First-principles data

zinc silicon nitride in R3m, (11-20) surface plane, 9.2 Å thick film
functional: HSE06@PBE
theoretical Eg: 2.46 eV

B1 potassium iodide, (001) surface plane, 18.0 Å thick film
functional: HSE06@PBE
theoretical Eg: 4.79 eV
experiment: bulk KI (B1 (NaCl-type), Fm-3m): band gap = 6.2 eV

Zn2SeTe in P3m1, (11-20) surface, 8.3 Å film
functional: HSE06@PBE
theoretical Eg: 2.79 eV
experiment: bulk ZnSe0.5Te0.5 (alloy, F-43m): band gap = 2.12 eV

ordered In0.5Al0.5N in R3m, (11-20) surface plane, 6.6 Å thick film
functional: HSE06@PBE
theoretical Eg: 1.99 eV
experiment: In0.5Al0.5N (alloy, wurtzite, P63mc): optical gap = 2.56 eV (film, sputtered on sapphire, degenerate n-type 10^20-10^21 cm-3, Burstein-Moss shifted)